According to rev-vdW-DF2, MnTe$_{2}$ (C2/m, No. 12) has a net magnetic moment μ of 0.9 Bohr magnetons per atom.
At the rev-vdW-DF2 level, VPt$_{3}$Se$_{6}$Te$_{2}$ (P3m1, No. 156) (remark: doubtful: the cells may differ in a second way, such as a distortion that only some of them made, so their differences needn't come from the stated change) shows an electronic density of states near the Fermi level (within about 0.4 eV) of 0.477 states/eV per atom.